Crystal & Symmetry & Theory & Result \\
\hline
Ca4CuIn3 & P4/mmm & r²SCAN & ε″ (interband, 0.5 eV) 53; ε″ (interband, 0.75 eV) 21; ε″ (interband, 1 eV) 11; ε″ (interband, 1.25 eV) 13; ε″ (interband, 1.5 eV) 13; ε″ (interband, 2 eV) 8.4 \\
ordered W$_{0.5}$Mo$_{0.5}$Mn$_{2}$ & F-43m & r²SCAN & ε″ (interband, 3 eV) 24; ε″ (interband, 5 eV) 13 \\
Au$_{2}$CaSi & Cmcm & r²SCAN & ε″ (interband, 3 eV) 7.9; ε″ (interband, 5 eV) 5.8 \\
Pt$_{2}$NiCo & Cmmm & r²SCAN & ε″ (interband, 3 eV) 15; ε″ (interband, 5 eV) 5.9 \\
Al$_{3}$Ni$_{2}$La$_{5}$ & Cmcm & r²SCAN & ε″ (interband, 3 eV) 11; ε″ (interband, 5 eV) 5.2 \\
Pd9AgBi2 & P4/mmm & r²SCAN & ε″ (interband, 0.5 eV) 54; ε″ (interband, 0.75 eV) 52; ε″ (interband, 1 eV) 67; ε″ (interband, 1.25 eV) 57; ε″ (interband, 1.5 eV) 44; ε″ (interband, 2 eV) 29 \\
Y3Au2Al7 & R-3m & r²SCAN & ε″ (interband, 0.5 eV) 46; ε″ (interband, 0.75 eV) 24; ε″ (interband, 1 eV) 26; ε″ (interband, 1.25 eV) 31; ε″ (interband, 1.5 eV) 38; ε″ (interband, 2 eV) 27 \\
ZnCu$_{6}$RhSr$_{2}$ & C2/m & r²SCAN & ε″ (interband, 3 eV) 9.1; ε″ (interband, 5 eV) 4.2 \\